The (10-10) facet of wurtzite indium(III) antimonide (8.0 Å thick layer) was studied in DFT-LDA, where its IP equals 4.78 eV. When InSb (F-43m) is measured, the ionisation energy is 4.8 eV (photoemission threshold).
Within HSE06@PBE, the (001) facet of gamma-tellurium(IV) oxide (17.6 Å thick layer) is found to have an IP of 7.82 eV.
The (001) facet of stishovite (silicon dioxide) [#136] (5.4 Å thick layer) was studied in DFT (PBE), where its IP equals 7.91 eV. As measured, SiO2 (amorphous) has an ionisation energy of 9.4 eV.
Within PBE+D3(BJ), the (110) surface of cubic BAs [F-43m] (16.9 Å film) is found to have an IP of 5.01 eV.
Within r2SCAN+rVV10, the (110) facet of orthorhombic TlPbI3 (thallium lead triiodide) [#63] (17.5 Å thick layer) is found to have an IP of 6.21 eV.
Within DFT (PBE), a (100) film of MgSiO3 (magnesium metasilicate) (with a thickness of about 12 Å, orientation given in the ordered crystal's own axes) is found to have an IP of 7.70 eV.
The (11-20) facet of hexagonal Mg2Cl3Br [#187] (6.5 Å thick layer) was studied in DFT (PBEsol), where its IP equals 6.68 eV.
Within DFT (PBE), the (110) facet of cubic aluminium nitride [#216] (4.7 Å thick layer) is found to have an IP of 5.16 eV. As measured, AlN (P63mc) has an ionisation energy of 9.5 eV (air-exposed epitaxial film, unchanged after sputter and anneal, synchrotron ARUPS).